Simulation summary

Q: What does PBEsol give for GaAl3N4 (Cc) (remark: doubtful)?
A: The electron effective mass m* is 0.38 m0.

Task: estimate the AM05 result for RbTlSnF6 (#156) (remark: doubtful).
Answer: electron effective mass m* 1.32 m0

Q: What does LAK give for an ultrathin sheet of WSeS (+2.25% uniaxial strain along a shortest lattice vector, other dimensions held)?
A: The electron effective mass m* is 0.30 m0.

Task: estimate the r2SCAN result for Li4TiCO6 (#5) (-3% biaxial strain in the (001) plane) (remark: doubtful).
Answer: electron effective mass m* 5.00 m0